DFT results

Formula & System & Theory & Remark & Shortest Hf–O bond length [Å] & d$_{max}$(Hf–O) [Å] & Shortest Hf(surface)–O(adsorbate) bond length [Å] & Longest surface–adsorbate Hf–O bond [Å] \\
\hline
bare monoclinic HfO2(001) & surface Hf atom (bonded to 4 O, and to 2 O of the adsorbate; 0.8 Å below the adsorbate-free surface's top heavy atom) beside intact adsorbed CoCp(CO)2, coverage 0.95 per nm² & r²SCAN+rVV10 & the surface is metastable, as it has a lower form; a bond of the surface opens & 1.92 & 2.33 & 2.06 & 2.23 \\